Q: What does PBEsol give for a nanosheet of SnS2?
A: The electron affinity is 5.23 eV.

Q: What does r2SCAN give for a nanosheet of WSeTe (remark: doubtful)?
A: The electron affinity is 3.32 eV.

Task: estimate the PBE+D3(BJ) result for a nanosheet of Al4TeSe2S (+3% equibiaxial in-plane strain) (remark: doubtful).
Answer: electron affinity 3.96 eV

Q: What does HSE06@PBE give for a nanosheet of InGaS2 (+1.5% equibiaxial in-plane strain) (remark: doubtful)?
A: The electron affinity is 4.31 eV.

Q: What does PBE give for a nanosheet of HfS3?
A: The electron affinity is 4.92 eV.

Task: estimate the r2SCAN result for a sheet of GaGe2SbS5 (on the lattice of ScGe2SbS5) (remark: doubtful).
Answer: electron affinity 4.94 eV

Task: estimate the PBE result for a nanosheet of W3S4Se2.
Answer: electron affinity 3.55 eV

Q: What does LDA give for a sheet of Mo2Te3S (+4.8% biaxial strain in its plane) (remark: doubtful)?
A: The electron affinity is 4.35 eV.